Calculated properties

compound; space group; system; method; remark; result; observed
berndtite (SnS₂); P3̄m1; biaxially strained by -0.75% in the (0001) plane; DFT-LDA; -; volume 21.7 Å³/atom; -
Hf₂Ge; I4/mcm; -; PET-OMAD-S (machine-learned potential); -; bulk modulus 122 GPa; -
CuPt-type InAlP₂; -; -; GFN1-xTB (tight binding); -; volume 23.8 Å³/atom; -
HfSTe; F-43m; -; DFT (PBEsol); -; volume 26.7 Å³/atom; -
AuIn2Sn; P-6m2; on the lattice of AuAg2Sn; r2SCAN meta-GGA; -; "mean distance to the nearest neighbour 2.877 Å; mean distance from the In site to its 12 nearest neighbours 3.025 Å"; -
zinc-blende CdTe; -; biaxially strained by +2.4% in the (001) plane; PW91; -; hole mass (harmonic mean over directions) 0.130 m_e; unstrained CdTe (zincblende, F-43m): hole mass = 0.63 m_e (300 K)
InVNAs; P3m1; -; DFT-LDA; doubtful; "density of states within about 0.2 eV of the Fermi level 0.844 states/eV per atom; mean Fermi velocity 3.428 10⁵ m/s"; -
rock-salt CsH; -; -; DFT (PBE); -; "hole mass (harmonic mean over directions) 0.756 m_e; shear modulus (Hill average) 6.83 GPa; Young's modulus (Hill average) 16.38 GPa; elastic constant C11 20.85 GPa; elastic constant C12 3.16 GPa"; -